With r²SCAN, we obtain for hexagonal Al2CoTi6 [P-62m, hexagonal] a worst-axis resistivity scaling figure of merit ρ0 × λ of 24.7 ×10⁻¹⁶ Ω m² and a spin polarization of the current of -6 %.
With r²SCAN, we obtain for monoclinic Ga4Fe2Hf3 [C2/m, monoclinic] a worst-axis resistivity scaling figure of merit ρ0 × λ of 35.2 ×10⁻¹⁶ Ω m².
Calculations on Gd3RhAl3Ge2 [P-62m] with r²SCAN yield a worst-axis resistivity scaling figure of merit ρ0 × λ of 39.8 ×10⁻¹⁶ Ω m² and a spin polarization of the current of 52 %.
With r²SCAN, we obtain for tetragonal Al4GaCu3Y2 [P-4m2, tetragonal] a worst-axis resistivity scaling figure of merit ρ0 × λ of 20.0 ×10⁻¹⁶ Ω m².
Calculations on orthorhombic In5Au2Sr [Immm, orthorhombic] with r²SCAN yield a worst-axis resistivity scaling figure of merit ρ0 × λ of 21.8 ×10⁻¹⁶ Ω m².
Calculations on monoclinic Ga3Ru2La3 [C2/m, monoclinic] with r²SCAN yield a worst-axis resistivity scaling figure of merit ρ0 × λ of 38.0 ×10⁻¹⁶ Ω m².
With r²SCAN, we obtain for La4Sn2Sb [I-42d] a worst-axis resistivity scaling figure of merit ρ0 × λ of 47.0 ×10⁻¹⁶ Ω m² and a spin polarization of the current of 58 %.
With r²SCAN, we obtain for La2Ir2In3 [C2/m] a worst-axis resistivity scaling figure of merit ρ0 × λ of 27.8 ×10⁻¹⁶ Ω m².
With r²SCAN, we obtain for monoclinic Al4Mg2Sr3 [C2/m, monoclinic] a worst-axis resistivity scaling figure of merit ρ0 × λ of 46.5 ×10⁻¹⁶ Ω m².
With r²SCAN, we obtain for orthorhombic CoFe2Si [Immm, orthorhombic] a worst-axis resistivity scaling figure of merit ρ0 × λ of 13.3 ×10⁻¹⁶ Ω m² and a spin polarization of the current of 53 %.
Calculations on tetragonal Ir9Ta2Hf [P4/mmm, tetragonal] with r²SCAN yield a worst-axis resistivity scaling figure of merit ρ0 × λ of 14.8 ×10⁻¹⁶ Ω m².
Calculations on monoclinic SnAuLa4 [P2_1/m, monoclinic] with r²SCAN yield a worst-axis resistivity scaling figure of merit ρ0 × λ of 33.0 ×10⁻¹⁶ Ω m² and a spin polarization of the current of 3 %.
Calculations on tetragonal Zn4Cu8Y [I4/mmm, tetragonal] with r²SCAN yield a worst-axis resistivity scaling figure of merit ρ0 × λ of 14.4 ×10⁻¹⁶ Ω m².
With r²SCAN, we obtain for Hf2FeRh [P4/mmm] a worst-axis resistivity scaling figure of merit ρ0 × λ of 14.4 ×10⁻¹⁶ Ω m².
Calculations on orthorhombic CuTi2N [Cmcm, orthorhombic] with r²SCAN yield a worst-axis resistivity scaling figure of merit ρ0 × λ of 28.5 ×10⁻¹⁶ Ω m².
With r²SCAN, we obtain for orthorhombic Ga2NiEr [Cmcm, orthorhombic] a worst-axis resistivity scaling figure of merit ρ0 × λ of 22.7 ×10⁻¹⁶ Ω m².